DFT results

Q: What does rev-vdW-DF2//r2SCAN+rVV10 give for CF4 adsorbate on a hydroxylated In2O3(111) surface (bixbyite structure) with a bridging OH coverage of 3.4 per nm² (molecularly adsorbed at 0.56 per nm²) (remark: not checked against measurements)?
A: The adsorption energy (negative if bound) is -0.19 eV.

Task: estimate the optB88-vdW//rev-vdW-DF2 result for cyclo[CH2CH2CH2CHCH] adsorbed on Mo/N-terminated β-Mo2N(001) (remark: the same calculation in rev-vdW-DF2 missed its lab check).
Answer: adsorption energy (negative if bound) -1.65 eV and formation energy (against CH4(g) and H2(g)) 3.15 eV

Task: estimate the HSE06-D3//r2SCAN+rVV10 result for EtSH adsorbed on hydroxylated tetragonal SrTiO3(001), SrO-ended, with 3.3 OH that bridge two Sr and 3.3 lattice OH per nm² (molecularly adsorbed at 0.83 per nm²) (remark: not checked against measurements; the real surface's reconstruction is left out; the surface is metastable, as it has a lower form; at best metastable, as a reacted form is lower in r2SCAN+rVV10).
Answer: adsorption energy (negative if bound) -0.92 eV

Task: estimate the optB88-vdW//rev-vdW-DF2 result for CH3 adsorbed on Ni-terminated δ-Ni2Si(100) (axes b < a < c) precovered with 22.9 Ni per nm² (1.05 nm² cell) (remark: the same calculation in rev-vdW-DF2 missed its lab check on clean surfaces).
Answer: adsorption energy (negative if bound) -2.34 eV and change in adsorption energy from the clean surface (positive if weaker) -0.23 eV

Task: estimate the RPBE-D3//r2SCAN+rVV10 result for HNMe2 adsorbed on α-quartz SiO2(0001) with 9.7 F per nm² (coverage 0.70 per nm², intact) (remark: not checked against measurements).
Answer: adsorption energy (negative if bound) -0.67 eV

Q: What does r2SCAN+rVV10 give for CHF3 adsorbed on GaN(0001), with NH2 on three in four of the top Ga atoms and NH3 on the rest (coverage 0.95 per nm², intact) (remark: not checked against measurements; the slab has an unscreened polarization field)?
A: The adsorption energy (negative if bound) is -0.26 eV.

Task: estimate the RPBE-D3//r2SCAN+rVV10 result for SiH2Cl2 on bare tetragonal rutile GeO2(110) (molecularly adsorbed at 0.93 per nm²) (remark: not checked against measurements; depends on the slab's thickness; at best metastable, as a reacted form is lower in r2SCAN+rVV10).
Answer: adsorption energy (negative if bound) -0.57 eV

Q: What does RPBE-D3//r2SCAN+rVV10 give for NiCp2 adsorbed on bare monoclinic HfO2(-111) (molecularly adsorbed at 0.76 per nm²) (remark: not checked against measurements)?
A: The adsorption energy (negative if bound) is -0.82 eV.

Task: estimate the rev-vdW-DF2//r2SCAN+rVV10 result for BF3 on hydroxylated β-Ga2O3(010) (5.8 terminal and 5.8 bridging OH per nm²) (molecularly adsorbed at 0.73 per nm²) (remark: not checked against measurements; a bond of the surface opens).
Answer: adsorption energy (negative if bound) -1.33 eV

Q: What does r2SCAN+rVV10 give for SiMe3(NMe2) adsorbed on fluorinated anatase TiO2(001), with 4.7 terminal F per nm² (coverage 0.78 per nm², intact) (remark: not checked against measurements; the real surface's reconstruction is left out)?
A: The adsorption energy (negative if bound) is -1.35 eV.

Task: estimate the rev-vdW-DF2 result for adsorbed cyclo-C(CHCH3)CHCHCHCH on the (100) surface of rhodium (remark: this method missed its lab check).
Answer: adsorption energy (negative if bound) -4.02 eV and formation energy (against CH4(g) and H2(g)) 4.25 eV

Task: estimate the rev-vdW-DF2 result for CH3CH(CH3)OH on Ir(111) with 7.8 preadsorbed CO per nm² (periodic surface cell of 1.03 square nanometres) (remark: this method missed its lab check on clean surfaces; the layer rearranges into a higher form than its reference, and a lower one may exist).
Answer: adsorption energy (negative if bound) -0.51 eV and change in adsorption energy from the clean surface (positive if weaker) 0.35 eV

Q: What does rev-vdW-DF2 give for Ru(acac)2(CO)2 adsorbed on Ru(0001) precovered with 7.5 O per nm² (1.59 nm² cell, acac: acetylacetonate) (remark: this method missed its lab check on clean surfaces)?
A: The adsorption energy (negative if bound) is -1.96 eV and the change in adsorption energy from the clean surface (positive if weaker) is 0.92 eV.

Task: estimate the r2SCAN+rVV10//rev-vdW-DF2 result for (CH3)3CNH2 adsorbed on Mo(110) precovered with 5.3 I per nm² (1.12 nm² cell) (remark: the same calculation in rev-vdW-DF2 missed its lab check on clean surfaces).
Answer: adsorption energy (negative if bound) -0.89 eV and change in adsorption energy from the clean surface (positive if weaker) 0.59 eV

Q: What does ωB97M-V//r2SCAN+rVV10 give for MgCp2 adsorbed on fluorinated bixbyite Y2O3(111), with 3.1 bridging F per nm² (molecularly adsorbed at 0.52 per nm²) (remark: not checked against measurements; partly dissociated, with a bond stretched by over 18%)?
A: The adsorption energy (negative if bound) is -2.14 eV.

Task: estimate the rev-vdW-DF2 result for cyclo[CH2CH2CH2CHCH] adsorbed on Al/Cu-terminated η2-CuAl(001) (axes b < c < a) (remark: this method missed its lab check).
Answer: adsorption energy (negative if bound) -1.30 eV and formation energy (against CH4(g) and H2(g)) 3.51 eV